Calculated properties

According to r²SCAN+U, La4MgTi3O12 (space group P-1) has an elastic constant C11 of 284 GPa, an elastic constant C12 of 119 GPa, an elastic constant C13 of 126 GPa, an elastic constant C22 of 210 GPa, an elastic constant C23 of 106 GPa and an elastic constant C33 of 279 GPa.
According to r²SCAN+rVV10, MnSb4Se7 (space group C2/m) has an elastic constant C46 of -0.5 GPa.
At the r2SCAN meta-GGA level, Nb2PdAu (space group Cmmm) shows an elastic constant C11 of 358 GPa, an elastic constant C12 of 146 GPa, an elastic constant C13 of 96.8 GPa, an elastic constant C22 of 320 GPa, an elastic constant C23 of 149 GPa and an elastic constant C33 of 345 GPa.
According to r2SCAN meta-GGA, Ti3Ta2B6 (space group Cmmm) has an elastic constant C44 of 232 GPa, an elastic constant C55 of 264 GPa and an elastic constant C66 of 235 GPa.